Simulation summary

Calculations on monoclinic MnCuBaTe3 (P21/m) with SevenNet-0 (machine-learned potential) yield an E_f of -0.7 eV per atom.

Calculations on orthorhombic In4SiS3 (Cmmm) with DFT (LDA) (remark: doubtful: it includes the strain energy of another functional's geometry) yield a relative energy vs. I4/mmm ordering of 27.91 meV/atom.

Calculations on monoclinic SnFeLaBaO6 (Pc) (using the SrLaFeSnO6 cell parameters) with DFT-PBEsol yield a Hill shear modulus of 73.15 GPa, a Young's modulus E in the Hill approximation of 193.3 GPa, a maximum site-projected spin moment of 3.850 Bohr magnetons, a ν_H of 0.322, a polycrystalline longitudinal sound velocity of 6.232 km s⁻¹ and a polycrystalline shear wave velocity of 3.196 km s⁻¹.

Calculations on trigonal V2NbSe4Te2 (P3m1) (alternating spin-up and spin-down (11-20) planes) with rev-vdW-DF2 yield a mean atomic volume of 22 Å3/atom.

With DFT-PBEsol, we obtain for tetragonal WNbNaO6 (P-421m) (+0.5% isotropic strain within the (001) plane) an E_strained − E_unstrained of 0.458 meV/atom and a direction-averaged in-plane stress σ_ip (positive for tension) of 1.362 GPa.

Calculations on LaAuAl (C2/m) with MACE-MPA-0 (machine-learned potential) yield a mean atomic volume of 25 Å3/atom.

Calculations on monoclinic C2H6Zn (P21/c) with rVV10 yield an average electron effective mass of 1.09 m₀.

Calculations on tetragonal GaInLa2 (P4/mmm) with DFT-PBEsol yield a mean atomic volume of 27 Å3/atom.

With DFT-r2SCAN, we obtain for trigonal PbGeSi (P-3m1) (+1.2% isotropic strain within the (0001) plane) a cell length a of 3.836 angstrom, a lattice parameter c of 12.55 angstrom, a crystal density of 6.395 g cm⁻³, an average nearest-neighbour interatomic distance of 2.517 angstrom, a min. Pb–1NN distance of 2.827 angstrom and a first-shell Pb bond distance (max.) of 2.827 angstrom.

With optPBE-vdW, we obtain for andalusite (Al2SiO5) (+5.4% shear, axes [100] and [001]) (remark: doubtful: the differences between the cells may be largely numerical noise or rounding) an average electron effective mass of 0.47 m₀.

With PET-MAD-S 1.6 (machine-learned potential), we obtain for tetragonal PbPd5As (P4/mmm) a mean atomic volume of 17 Å3/atom.

With DFT-r2SCAN, we obtain for monoclinic HgSn3Pb2Te6 (C2/m) (-0.8% strain applied along the [010] axis) a density of states within about 0.4 eV of the Fermi energy of 0.288 states/eV per atom and a longitudinal stress in uniaxial tension (+) or compression (−) of -0.397 GPa.

With DFT-HSE06, we obtain for CaHfN2 (P4/nmm) a mean atomic volume of 16 Å3/atom.

With DFT-r2SCAN, we obtain for Pd3Te8 (R-3) (+2.4% uniaxial strain along [0001]) a calculated energy band gap of 0.0 eV.

With DFT-r2SCAN, we obtain for orthorhombic AlB4N5 (Imm2) (remark: doubtful) an average electron effective mass of 0.40 m₀.

With vdW-DF-cx, we obtain for C4H9Cl2F3O3PSSb (P21/c) a calculated E_g (direct) of 4.090 eV.